HSE06 on r2SCAN geometries predicts that a Ga atom (neighbours O at 1.79, 1.83, 1.89 and 1.94 Å; nearest metal Zn at 2.89 Å; 6.19 Å from the defect) at an O vacancy holding one H (charge 0; as H on metal; the missing O was bonded to 1 Ga and 2 Zn; nearest metals Ga at 1.7 Å, Zn at 2.8 Å, Zn at 2.8 Å, In at 3.0 Å and In at 3.6 Å) in low-density amorphous InGaZnO<sub>4</sub> (4.75 g/cm³) (remark: not checked against measurements; a learned potential made the glass; this method's Ga and In couplings were 30 to 70% too small in two measured radicals; the isotropic part lacks core polarization; this form is never the stable one in HSE06) has a ⁶⁹Ga Fermi-contact hyperfine constant of 82.1 MHz, a principal ⁶⁹Ga hyperfine coupling constant of smallest magnitude of 78.9 MHz, an intermediate-magnitude principal value of the ⁶⁹Ga hyperfine tensor of 79.7 MHz and a principal ⁶⁹Ga hyperfine coupling constant of largest magnitude of 87.5 MHz. r²SCAN gives a Ga atom (neighbours O at 1.81, 1.85 and 1.90 Å; H at 1.58 Å; nearest metal In at 2.95 Å; 1.58 Å from the defect) at an O vacancy holding one H (charge 0; as H on metal; the missing O was bonded to 1 In and 3 Ga; nearest metals Ga at 1.4 Å, Ga at 2.2 Å, In at 2.3 Å, Ga at 2.7 Å and Ga at 3.3 Å) in amorphous In-Ga oxide (In:Ga = 1:2) (remark: not checked against measurements; a learned potential made the glass; it may ionize in a larger cell; this method's Ga and In couplings were 30 to 70% too small in two measured radicals; the isotropic part lacks core polarization; this form is never the stable one in HSE06) a ⁶⁹Ga Fermi-contact hyperfine constant of 861 MHz, a principal ⁶⁹Ga hyperfine coupling constant of smallest magnitude of 834 MHz, an intermediate-magnitude principal value of the ⁶⁹Ga hyperfine tensor of 834 MHz and a principal ⁶⁹Ga hyperfine coupling constant of largest magnitude of 916 MHz.